Computed values

Li replacing Al neighboring Ge replacing Al in wurtzite AlN in P63mc, no. 186 (charge +1, spin 1, about C1 symmetry, nucleus: Li with 4 N at 1.90 to 2.30 Å, part of the defect, 2.17 Å from the atom with the most spin) was studied in PBEsol on HSE06 geometries (remark: the ground state is unsure), where its isotropic ⁷Li hyperfine coupling a equals -5.12 MHz, its axial ⁷Li hyperfine coupling b (A∥ = a + 2b) equals -1.11 MHz, its quadrupole coupling eQVzz/h of ⁷Li equals 0.30 MHz and its net spin on the atom (in its Voronoi cell) equals 0.063 electrons. Within DD-PBE0 on HSE06 geometries, Li replacing Ga in zincblende GaP in F-43m, no. 216 (charge -1, spin 1/2, about C3v symmetry, nucleus: Li with 4 P at 2.33 to 2.54 Å, part of the defect, 2.54 Å from the atom with the most spin) is found to have an isotropic ⁷Li hyperfine coupling a of -2.15 MHz, an axial ⁷Li hyperfine coupling b (A∥ = a + 2b) of 1.73 MHz, a quadrupole coupling eQVzz/h of ⁷Li of -0.14 MHz and a net spin on the atom (in its Voronoi cell) of 0.049 electrons. Within r2SCAN on HSE06 geometries, Li on Ga's site next to interstitial Li in β-Ga2O3 in C2/m (charge 0, spin 1/2, on the Ga site with 4 O at a mean 1.84 Å, about C1 symmetry, nucleus: Li with 4 O at 1.79 to 2.10 Å, 1 Li at 2.24 Å and 1 Ga at 2.54 Å, part of the defect, 1.9 Å from the atom with the most spin) (remark: a lower, rearranged state exists) is found to have an isotropic ⁷Li hyperfine coupling a of -2.16 MHz, an axial ⁷Li hyperfine coupling b (A∥ = a + 2b) of 2.89 MHz, a quadrupole coupling eQVzz/h of ⁷Li of -0.28 MHz and a net spin on the atom (in its Voronoi cell) of -0.001 electrons. N replacing O neighboring Li replacing Mg in MgO in Fm-3m, no. 225 (charge -1, spin 1/2, about C4v symmetry, nucleus: Li with 5 O at 2.04 to 2.17 Å and 1 N at 2.23 Å, part of the defect, 2.23 Å from the atom with the most spin) was studied in HSE, where its isotropic ⁷Li hyperfine coupling a equals 8.86 MHz, its axial ⁷Li hyperfine coupling b (A∥ = a + 2b) equals 3.66 MHz, its quadrupole coupling eQVzz/h of ⁷Li equals -0.02 MHz, its net spin on the atom (in its Voronoi cell) equals 0.036 electrons, its net s spin on the atom (in its PAW sphere) equals 0.001 electrons and its net p spin on the atom (in its PAW sphere) equals 0.003 electrons. Interstitial Be neighboring Li replacing Ga in hexagonal GaN (charge +1, spin 1/2, about Cs symmetry, nucleus: Li with 4 N at 1.91 to 1.98 Å, 1 Be at 1.93 Å and 3 Ga at 2.28 to 2.40 Å, part of the defect, 1.93 Å from the atom with the most spin) was studied in DD-PBE0 on HSE06 geometries, where its isotropic ⁷Li hyperfine coupling a equals 15.7 MHz, its axial ⁷Li hyperfine coupling b (A∥ = a + 2b) equals 4.30 MHz, its quadrupole coupling eQVzz/h of ⁷Li equals -0.10 MHz and its net spin on the atom (in its Voronoi cell) equals 0.033 electrons. Within DD-PBE0 on HSE06 geometries, interstitial Li neighboring Zr replacing Si in α-quartz SiO2 (charge 0, spin 1/2, about C2 symmetry, nucleus: Li with 4 O at 1.82 to 2.00 Å and 1 Si at 2.59 Å, part of the defect, 2.91 Å from the atom with the most spin) is found to have an isotropic ⁷Li hyperfine coupling a of 8.23 MHz, an axial ⁷Li hyperfine coupling b (A∥ = a + 2b) of 0.87 MHz, a quadrupole coupling eQVzz/h of ⁷Li of -0.16 MHz and a net spin on the atom (in its Voronoi cell) of 0.005 electrons.